Calculated properties

AuI2Br [P-1]; r2SCAN; electronic permittivity 11.76
W2RuB2 [Immm]; r2SCAN; largest atomic moment 0.23 μB; magnetisation 0.00 T; size of the spin polarisation at Fermi level 0.0 %; lead of parallel spins over the best other order -3 meV per magnetic atom
SrRuNbO6 [P-31m]; r2SCAN; density 4.95 g/cm³; energy above competing phases 19 meV/atom; cohesive energy 5.89 eV/atom
LiFe3CoSi5 [Cm]; r2SCAN; density 6.02 g/cm³; energy above competing phases 152 meV/atom; cohesive energy 4.54 eV/atom; states at Fermi level 0.11 per eV per atom